[PBE+D3] K₃P(0001) slab [P6₃/mmc], 10.1 Å thick layer: E_vac − E_CBM = 1.84 eV